{"compound": "Mg4NiB15", "space_group": "Cm, monoclinic", "system": "middle dopant pair", "method": "mBEEF", "remark": "doubtful: it includes the strain energy of another functional's geometry", "interaction energy of the pair (negative for attraction) [eV]": -0.157}
{"compound": "Rb5SrK2Zn4Ge4", "space_group": "P1", "system": "middle pair", "method": "DFT (PBEsol)", "remark": "doubtful: the reference from which the result counts may be unsound", "interaction energy of the pair (negative for attraction) [eV]": -0.152}
{"compound": "Ta4Ir4Al7Pb", "space_group": "Fmm2, orthorhombic", "system": "dopants close together", "method": "r2SCAN+SOC", "remark": "doubtful: it includes the strain energy of another functional's geometry", "interaction energy of the pair (negative for attraction) [eV]": -0.213}
{"compound": "Ti7PtC5", "space_group": "Cm", "system": "far pair", "method": "PET-OMat-S (machine-learned potential)", "interaction energy of the pair (negative for attraction) [eV]": 0.966}
{"compound": "Ga7AlSiAs7", "space_group": "P1", "system": "far pair", "method": "r2SCAN+D3(BJ)-ATM", "remark": "doubtful: the cells may differ in a second way, such as a distortion that only some of them made, so their differences needn't come from the stated change", "interaction energy of the pair (negative for attraction) [eV]": 0.171}
{"compound": "La6Ag6BiSb5", "space_group": "P-62m, hexagonal", "system": "dopants close together", "method": "SG4", "remark": "doubtful: it includes the strain energy of another functional's geometry", "interaction energy of the pair (negative for attraction) [eV]": -0.018}
{"compound": "TaMo7Ga4C4", "space_group": "C2/m", "system": "close pair", "method": "PET-OMAD-S (machine-learned potential)", "interaction energy of the pair (negative for attraction) [eV]": 0.052}
{"compound": "ZrRu17", "space_group": "C2/m, monoclinic", "system": "middle dopant pair", "method": "PET-OMAD-S (machine-learned potential)", "interaction energy of the pair (negative for attraction) [eV]": -0.221}
{"compound": "Ag5SnP2Se8", "space_group": "P1, triclinic", "system": "middle dopant pair", "method": "DFT (LDA)", "remark": "doubtful: it includes the strain energy of another functional's geometry", "interaction energy of the pair (negative for attraction) [eV]": -0.459}
{"compound": "Zr6V5BiC2", "space_group": "R3m, rhombohedral", "system": "widely separated impurity pair", "method": "hybrid DFT (HSE06)", "remark": "doubtful: it includes the strain energy of another functional's geometry", "interaction energy of the pair (negative for attraction) [eV]": 0.720}
{"compound": "Zr5TaAsN5", "space_group": "P1, triclinic", "system": "middle dopant pair", "method": "DFT (r2SCAN)", "remark": "doubtful: the reference from which the result counts may be unsound", "interaction energy of the pair (negative for attraction) [eV]": -1.132}
{"compound": "Ba4Mg2AsO5", "space_group": "C2, monoclinic", "system": "dopants close together", "method": "hybrid DFT (HSE06)", "remark": "doubtful: it includes the strain energy of another functional's geometry", "interaction energy of the pair (negative for attraction) [eV]": -3.733}
{"compound": "Bi8Se5Cl", "space_group": "Cm, monoclinic", "system": "dopants close together", "method": "rSCAN", "remark": "doubtful: it includes the strain energy of another functional's geometry", "interaction energy of the pair (negative for attraction) [eV]": -0.045}
{"compound": "Y9ZrIn6", "space_group": "P-1, triclinic", "system": "dopants close together", "method": "hybrid DFT (HSE06)", "remark": "doubtful: it includes the strain energy of another functional's geometry", "interaction energy of the pair (negative for attraction) [eV]": -0.571}
{"compound": "AlSi6CGe6", "space_group": "P1, triclinic", "system": "dopants close together", "method": "PET-OMAD-S (machine-learned potential)", "interaction energy of the pair (negative for attraction) [eV]": 0.201}
{"compound": "V8CdIr7", "space_group": "I4mm, tetragonal", "system": "middle dopant pair", "method": "DFT (PBEsol)", "remark": "doubtful", "interaction energy of the pair (negative for attraction) [eV]": 0.329}
{"compound": "ReSi5N8", "space_group": "P1, triclinic", "system": "dopants close together", "method": "DFT (PBEsol)", "remark": "doubtful: the reference from which the result counts may be unsound", "interaction energy of the pair (negative for attraction) [eV]": -1.840}
{"compound": "Ru5PdGa5Pb", "space_group": "C2", "system": "close pair", "method": "hybrid DFT (HSE06)", "remark": "doubtful: it includes the strain energy of another functional's geometry", "interaction energy of the pair (negative for attraction) [eV]": -0.018}
{"compound": "Ru8PbB9", "space_group": "R3m, rhombohedral", "system": "dopants close together", "method": "hybrid DFT (HSE06)", "remark": "doubtful: it includes the strain energy of another functional's geometry", "interaction energy of the pair (negative for attraction) [eV]": -3.697}
{"compound": "Mn6Al11Tl", "space_group": "C2/m, monoclinic", "system": "dopants close together", "method": "HSE03", "remark": "not the ground state; doubtful: it includes the strain energy of another functional's geometry", "interaction energy of the pair (negative for attraction) [eV]": -0.275}
{"compound": "W2Ni5Pt", "space_group": "P-4m2, tetragonal", "system": "widely separated impurity pair", "method": "DFT (PBEsol)", "interaction energy of the pair (negative for attraction) [eV]": 0.019}
{"compound": "Nb9AlB17", "space_group": "C2/m, monoclinic", "system": "widely separated impurity pair", "method": "SevenNet-0 (machine-learned potential)", "interaction energy of the pair (negative for attraction) [eV]": -0.661}
{"compound": "Ni7RhAl8", "space_group": "I4/mmm, tetragonal", "system": "dopants close together", "method": "PET-OMAD-S (machine-learned potential)", "interaction energy of the pair (negative for attraction) [eV]": -0.041}
{"compound": "Sc7SnO12", "space_group": "C2, monoclinic", "system": "widely separated impurity pair", "method": "DFT (PBEsol)", "interaction energy of the pair (negative for attraction) [eV]": -0.959}
{"compound": "Sr9LaPd4In2", "space_group": "P1, triclinic", "system": "middle dopant pair", "method": "hybrid DFT (HSE06)", "remark": "doubtful: it includes the strain energy of another functional's geometry", "interaction energy of the pair (negative for attraction) [eV]": 0.046}
{"compound": "Zr10Ti2PdIn3", "space_group": "Pmm2, orthorhombic", "system": "dopants close together", "method": "HSEsol", "remark": "doubtful: it includes the strain energy of another functional's geometry", "interaction energy of the pair (negative for attraction) [eV]": -0.081}
{"compound": "Sr6Ga9Al13Zn2", "space_group": "C222, orthorhombic", "system": "widely separated impurity pair", "method": "PET-OMAD-S (machine-learned potential)", "interaction energy of the pair (negative for attraction) [eV]": 0.029}
{"compound": "Hf3Zr9Mo3C13F2", "space_group": "P1, triclinic", "system": "widely separated impurity pair", "method": "hybrid DFT (HSE06)", "remark": "doubtful: it includes the strain energy of another functional's geometry", "interaction energy of the pair (negative for attraction) [eV]": -0.748}
{"compound": "Mg2Ag2Ga2Se5I", "space_group": "Cc", "system": "far pair", "method": "PET-OMat-S (machine-learned potential)", "interaction energy of the pair (negative for attraction) [eV]": 0.079}
{"compound": "ScAg3As2O7N", "space_group": "Cm, monoclinic", "system": "dopants close together", "method": "r2SCAN+rVV10", "remark": "doubtful: it includes the strain energy of another functional's geometry", "interaction energy of the pair (negative for attraction) [eV]": -0.537}
{"compound": "LuCd8S9", "space_group": "Cm, monoclinic", "system": "middle dopant pair", "method": "hybrid DFT (HSE06)", "remark": "doubtful: it includes the strain energy of another functional's geometry", "interaction energy of the pair (negative for attraction) [eV]": 0.463}
{"compound": "Mg3Al2Pb10S15", "space_group": "P1, triclinic", "system": "dopants close together", "method": "DFT (PBEsol)", "interaction energy of the pair (negative for attraction) [eV]": -0.368}